Calculated properties

As dangling bond (backed by two Ga) with O in place of the As near the interface of Al2O3 on As-terminated GaAs(001), 0.7 Å below the upper Al2O3/As-terminated GaAs(001) interface (interface 1), in the GaAs; TASK (remark: one site in one model; one charge is only metastable; the carrier is trapped on other atoms nearby; the same calculation in HSE06 missed its lab check); transition level above valence band of GaAs (+1/0): -0.27 eV
H interstitial near the HfO2/GaAs(110) interface, 1.7 Å into the amorphous HfO2 from interface 2, the lower (110) face of GaAs against HfO2, bonded to 1 O at charge +1, bonded to 1 Ga + 1 Hf at charge -1; HSE06 (remark: one site in one model; one charge is only metastable; the H stays a proton, with its electrons on the stack's own atoms; this method missed its lab check); transition level above valence band of GaAs (+1/0): 1.56 eV; transition level below conduction band of GaAs (+1/0): -0.31 eV; transition level above valence band of amorphous HfO2 (+1/0): 4.68 eV; transition level below conduction band of amorphous HfO2 (+1/0): 0.87 eV